First-principles data

## PtPdNi₂Si₄ (space group Pm, No. 6)
DFT-PBEsol results
atomic volume: 13.2 Å³/atom

## Ge₅Si (space group Imm2, No. 44), under uniaxial strain of -2% in the [100] direction
PET-MAD-S 1.6 (machine-learned potential) results
atomic volume: 22.2 Å³/atom